tetragonal MgNbPt2 (space group No. 123)
functional: PBEsol
wavenumber of the lowest-lying optical phonon at the Brillouin zone centre (negative if imaginary): 92.12 cm^-1

trigonal Al3NPAs (space group No. 156), under uniaxial strain of +2% in the [1-100] direction, other dimensions fixed
functional: PET-OMAD-S (machine-learned potential)
wavenumber of the lowest-lying optical phonon at the Brillouin zone centre (negative if imaginary): 48.81 cm^-1